crystal, symmetry, system, theory, remark, result
dissociation of TaO2Cl⁻ into TaOCl⁻ and O in the gas phase, -, -, ωB97M-V//ωB97X-D3(BJ), not checked against measurements, E_diss at 0 K 7.73 eV
boron nitride, "F-43m, No. 216", "substitutional As impurity at the B site, uncharged", HSE06 (partly with r²SCAN force constants) + T-matrix and Boltzmann transport, "the same calculation in r2SCAN missed its lab check; from a small supercell, whose images affect the defect strongly", defect density required to reduce the lattice thermal conductivity by 10% at room temperature 1.9e+18 cm^-3; defect density required to reduce the lattice thermal conductivity by 50% at room temperature 3.2e+19 cm^-3
"Si(110), with one H on each top Si atom", -, "etch step (*Si)(*SiH)SiF2 + H2O(g) → (*Si)SiF2(OH) + *SiH2 (H2O breaking the Si-Si chain bond; once the site has reacted with 1 HF), 1.25 nm² cell", rev-vdW-DF2//r²SCAN+rVV10, r2SCAN+rVV10 missed its lab check on barriers, energy barrier from the adsorbed state 1.23 eV; transition-state energy vs. reactants at infinite separation 1.03 eV; reverse reaction barrier 1.10 eV
bare Cu(100) substrate, -, "ordered monolayer of the phosphonic acid C4H11O3P (R-PO(OH)2 → RPO3H* + ½ H2, R = butyl)", rev-vdW-DF2, "not checked against measurements; a small difference, which magnifies errors; at one density or more, a proton has passed between the heads, so the equation gives their average form", "ΔE per added molecule (4.51 → 5.26 molecules/nm², ΔE < 0 favorable) -1.8 eV"
monoclinic hafnium oxide, "P21/c, No. 14", "complex of a substitutional Ti impurity at the Hf site and an O self-interstitial, most stable configuration of each charge state", DD-r²SCAN, not checked against measurements, (0/2-) CTL above the VBM 2.77 eV; pressure coefficient of the energy separation from the VBM up to the (0/-2) level 4 meV/GPa; d[E_C − ε(0/-2)]/dP 4 meV/GPa
"NH2/NH-terminated amorphous Si3N4 (4.3 NH2/nm², 4.3 NH/nm²)", -, "Mo(CO)6 adsorbed on a full inhibitor layer of butanal (bound by butanal → C4H8O*; 0.9 per nm²), simulation cell cross-section 1.16 nm²", transition-state theory on r²SCAN+rVV10, not checked against measurements; one patch of a glass that a learned potential made; the slab has a lower form; with estimated vibrations, "Arrhenius activation energy E_a,des for desorption of the intact molecule, T = 250 °C 0.48 eV; log₁₀ of the Arrhenius prefactor for desorption of the intact molecule, in s⁻¹, at 250 °C 16.4; log10 of the molecular desorption rate constant in s⁻¹ at 150 °C 10.7; log10 of the molecular desorption rate constant in s⁻¹ at 250 °C 11.8; log10 of the molecular desorption rate constant in s⁻¹ at 350 °C 12.5"
gas-phase oxidative addition Pt(CH3)2(cod) + CH4 → PtH(CH3)3(cod), -, "cod: 1,5-cyclooctadiene", transition-state theory with Eckart tunneling on PBE0-D3(BJ)//ωB97X-D3(BJ), the same calculation in ωB97M-V missed its lab check on rates; may be far slower at low pressure, common logarithm of the high-pressure limiting rate coefficient in cm³ molecule⁻¹ s⁻¹ at 100 °C -41.8; common logarithm of the high-pressure limiting rate coefficient in cm³ molecule⁻¹ s⁻¹ at 200 °C -35.8; common logarithm of the high-pressure limiting rate coefficient in cm³ molecule⁻¹ s⁻¹ at 300 °C -31.9; common logarithm of the high-pressure limiting rate coefficient in cm³ molecule⁻¹ s⁻¹ at 400 °C -29.1
NH3-assisted hydrolysis of the Ge–Ge bond in the germanium cluster model GeH2(GeH3)-GeH3 in aqueous solution, -, "explicit solvation by 3 extra waters, 1 molar etchant, direct channel, not via an adduct", ωB97M-V/SMD//B3LYP-D4, this method missed its lab check; ωB97M-V's barriers for Ge and SiGe are far above those from measured etch rates, "gas-phase electronic contribution to the activation free energy at 25 °C 118.2 kJ/mol; solvation contribution to the Gibbs free energy of activation (implicit solvent, 25 °C) -17.4 kJ/mol; ΔZPE‡ at 25 °C -8.1 kJ/mol; thermal enthalpy contribution to the Gibbs free energy of activation at 25 °C -0.4 kJ/mol; −TΔS‡ at 25 °C 52.7 kJ/mol"